Calculated properties

Crystal & Space group & Case & Functional & Remark & Result & lab value \\
\hline
La5Ag4Cu & P4/mmm & (110) surface, 5.2 Å film & HSE06 & - & theoretical band gap E$_g$ 0.0 eV & - \\
Pt6ZnSb & P4/mmm & neutral C interstitial, 32-atom cell & PBEsol & - & DOS within ~0.4 eV of E$_F$ 0.413 states/eV per atom & - \\
Ta2WMoSe8 & P3m1 & V substituting for Ta (site 2 of 2), 1 in 6 & rVV10 & - & DOS within ~0.4 eV of E$_F$ 0.329 states/eV per atom; spin polarization near the Fermi level -3.61 %; total spin magnetic moment of the cell 2.492 μ_B; largest local magnetic moment (spin contribution) 1.290 μ_B & - \\
AgCo$_4$MnTe$_2$Se$_6$ & R3m & - & MACE-MPA-0 (machine-learned potential) & - & atomic volume 20 Å^3/atom & - \\
Nb2AuC & R3m & (11-20) surface, 9.4 Å film & r2SCAN & - & average nearest-neighbour interatomic distance 2.266 angstrom; slab thickness between the outermost nuclei 7.802 angstrom; shortest interatomic distance d$_{min}$ 2.034 angstrom & - \\
(010)-oriented Ga$_2$Al$_3$P$_4$As surface & Imm2 & 3.9 Å thin film & PBEsol & - & electron affinity 3.8 eV & - \\
MgHf$_2$Ni$_4$Al & P$\bar{3}$m1 & - & MACE-MPA-0 (machine-learned potential) & - & atomic volume 15 Å^3/atom & - \\
Hf4Fe & I4/m & - & HSE06 & - & magnetic moment 0.0 μ_B/atom & - \\
Ge3Bi2Te6 & Cm & - & r2SCAN+rVV10 & - & lattice constant a 7.343 angstrom; unit-cell edge length b 4.243 angstrom; c-axis length 21.69 angstrom & - \\
TlHfS$_2$Cl & P2$_1$/m & - & PBEsol & - & lowest q = 0 optical phonon frequency ν$_{opt}$ (minus sign if imaginary) 26.72 cm^-1 & - \\
V$_4$Nb$_2$MoWTe$_{16}$ & Amm2 & - & PET-OMat-S (machine-learned potential) & doubtful: it includes the strain energy of another functional's geometry & formation energy from the elements -0.3 eV per atom & - \\
Sc3MnNi2 & P4/mmm & (110) surface, 4.4 Å film & r2SCAN & - & surface formation energy 1.3 J m⁻² & - \\
Co$_6$AlGe & P4/mmm & neutral Co-site vacancy (site 3 of 3), supercell of 32 atoms & SOGGA & - & DOS within ~0.4 eV of E$_F$ 1.195 states/eV per atom; spin polarization near the Fermi level -63.02 %; total spin magnetic moment of the cell 29.81 μ_B; largest local magnetic moment (spin contribution) 1.709 μ_B & - \\
La$_2$CuIn$_7$ & P4mm & neutral In-site vacancy (site 3 of 5), supercell of 30 atoms & PBEsol & - & DOS within ~0.4 eV of E$_F$ 0.411 states/eV per atom & - \\
VZn$_2$CdGa$_3$ & C2/m & - & HSEsol & - & atomic volume 16 Å^3/atom & - \\
ScSeS & P-1 & neutral S vacancy, 36-atom cell, from the pure elements & HSE06 & doubtful: it includes the strain energy of another functional's geometry & formation energy 2.9 eV & - \\
Hf$_2$Se$_3$ & Cc & P substituting for Se (site 3 of 6), 1 of 24 replaced & r2SCAN & - & DOS within ~0.4 eV of E$_F$ 0.433 states/eV per atom & - \\
chalcopyrite CuInTe$_2$ & - & Cd substituting for Cu, 1 of 8 replaced & HSE06 & - & theoretical largest eigenvalue gap in the neighborhood of the Fermi level 0.879 eV; theoretical E$_{gap}$ (HOMO-LUMO) 0.000 eV & undoped CuInTe2 (chalcopyrite, I-42d): band gap 0.95 eV (298 K) \\
(001)-oriented CaAuGa surface & C2/m & 10.7 Å thin film & r2SCAN & - & workfunction 2.9 eV & - \\
BaMgSiS$_4$ & P2$_1$/m & Sb substituting for Mg, 1 of 4 replaced & HSE06 & - & lattice constant a 6.392 angstrom; unit-cell edge length b 6.819 angstrom; c-axis length 8.252 angstrom; ⟨d$_{NN}$⟩ (dopant site, 5-fold coordination) 2.912 angstrom; atomic volume change ΔΩ/Ω$_0$ 3.274 % & - \\
MnCo$_2$InN & P2/m & Sn substituting for In, 1 of 6 replaced & r2SCAN & not the ground state & lattice constant a 3.886 angstrom; unit-cell edge length b 3.886 angstrom; c-axis length 3.903 angstrom; ⟨d$_{NN}$⟩ (dopant site, 12-fold coordination) 2.739 angstrom; atomic volume change ΔΩ/Ω$_0$ -0.035 % & - \\
V$_6$PtAl & Pm$\bar{3}$ & neutral Al-on-Pt antisite, 32 atoms per supercell, pure elements as reference & SevenNet-l3i5 (machine-learned potential) & - & formation energy 1.3 eV & - \\
(100)-oriented Ti$_5$WGe$_2$Si$_2$ surface & Cmmm & 5.3 Å thin film & rev-vdW-DF2 & - & DOS within ~0.2 eV of E$_F$ 1.027 states/eV per atom & - \\
TaV$_2$ Laves phase & Fd$\bar{3}$m & In substituting for vanadium, 1 of 16 replaced & PET-OMat-S (machine-learned potential) & - & substitution energy E$_{sub}$ 1.2 eV & - \\